Simulation summary

Formula, Space group, System, Functional, Result
Sn4Bi, "R-3m, #166", (01-18) slab, r²SCAN, surface energy γ 0.4 J/m^2
RhPdAl2, Fm-3m, (111) surface, r²SCAN, workfunction 4.6 eV
Rb3ReO5, "P21, #4", -, r²SCAN, crystallographic density Dx 4.78 g/cm^3; energy relative to the most stable decomposition products 26 meV atom⁻¹; E_coh 4.61 eV per atom
CsMg6Al5Te14, "P1, #1", -, r²SCAN, atomic volume 34 Å3/atom
MnPd9, "P4/m, #83", -, r²SCAN, magnetization M 0.7 μB per atom
Mg2Ga, "Pnma, #62", (210) slab, r²SCAN, surface energy γ 0.7 J/m^2
Re5Si3, "I4/mcm, #140", -, LDA, atomic volume 13 Å3/atom
PdCdAs, "F-43m, #216", (100) slab, r²SCAN, workfunction 4.5 eV
TlCuCd2Sb2Se4S2, I-4, -, r²SCAN, crystallographic density Dx 5.64 g/cm^3; energy relative to the most stable decomposition products 22 meV atom⁻¹; E_coh 2.91 eV per atom
Ta6Bi2O, "P-4m2, #115", -, r2SCAN+rVV10, formation energy per atom -0.2 eV per atom
Hg2GaCl5, "P2/c, #13", -, r2SCAN+rVV10, calculated direct gap Eg^dir 3.27 eV
Hf5Ge3C, "P63/mcm, #193", -, r²SCAN, magnetization M 0.0 μB per atom
Cd4TeSe3, Pmm2, -, r2SCAN+rVV10, largest principal value of the r2SCAN BTE lattice thermal conductivity tensor at 300 K 3.91 W/m·K
In5Nb2S4, "P-3m1, #164", -, r²SCAN, crystallographic density Dx 5.89 g/cm^3; energy relative to the most stable decomposition products 60 meV atom⁻¹; E_coh 4.04 eV per atom; DOS(EF) 0.47 per eV per atom
AgAl3Sb2Te2, "Pmc21, #26", -, r2SCAN+rVV10, crystallographic density Dx 4.80 g/cm^3; energy relative to the most stable decomposition products 13 meV atom⁻¹; E_coh 3.43 eV per atom
AgGa3Te5, "R3, #146", -, r2SCAN+rVV10, atomic volume 30 Å3/atom